NdNi2Si2 [I4/mmm], (103) surface, no spin; PBEsol; work function Φ 3.99 eV
Hf2Ni [I4/mcm], (101) surface, no spin; r2SCAN; work function Φ 3.69 eV
potassium copper selenide K2Cu3Se3 [P6_3/mcm], (10-12)-oriented surface; r²SCAN+rVV10; work function Φ 4.19 eV
yttrium hafnium nitride YHf2N3 [I4/mmm], (112)-oriented surface; r2SCAN; work function Φ 2.16 eV
Ti5NbC6 [C2/m], (131) surface; r2SCAN; work function Φ 4.19 eV
MgAgGa [Pnma], (100) surface; r2SCAN; work function Φ 3.81 eV
intermetallic Zr5Mo(10-1) slab [C2/m]; r2SCAN; work function Φ 3.00 eV
ScBeB [P63/mmc], (10-12) surface; r2SCAN; work function Φ 3.76 eV
6H-barium ruthenate(0001) slab [P6_3/mmc]; r2SCAN; work function Φ 4.02 eV
Ca2PtInGaAs3(0001) slab [P-6m2]; r²SCAN+rVV10; work function Φ 4.16 eV
dysprosium magnesium boride DyMgB4 [Cmmm], (021)-oriented surface; r2SCAN; work function Φ 3.86 eV
intermetallic NbNiIr(013) slab [Pnma], spin-restricted; r2SCAN; work function Φ 4.72 eV
Zr6N7 [R-3], (3-2-12) surface; r2SCAN; work function Φ 2.38 eV
intermetallic Cs3Ag2(112) slab [C2/m]; PBEsol; work function Φ 2.43 eV
intermetallic Co3PtAl4(100) slab [P4/mmm]; r2SCAN; work function Φ 4.51 eV
radium niobium oxide RaNbO3 [Pm-3m], (110)-oriented surface; r2SCAN; work function Φ 3.30 eV
Nb6IrSi [Pm-3], (312) surface; r2SCAN; work function Φ 3.84 eV
yttrium gallium selenide Y4GaSe3 [Cmcm], (010)-oriented surface; r2SCAN; work function Φ 2.74 eV
titanium ruthenium silicide TiRuSi [Pnma], (101)-oriented surface; r2SCAN; work function Φ 4.01 eV
Sc2Cu2In [P4/mbm], (111) surface; r2SCAN; work function Φ 3.56 eV
scandium sulfide Sc3S4 [R-3m], (0001)-oriented surface; r2SCAN; work function Φ 5.48 eV
Y3Pt3InSb2 [Imm2], (010) surface; r2SCAN; work function Φ 3.72 eV
scandium rhodium nitride Sc6RhN4 [I4/mmm], (114)-oriented surface; r2SCAN; work function Φ 2.67 eV
ZrNb9 [P4/m], (211) surface; r2SCAN; work function Φ 3.73 eV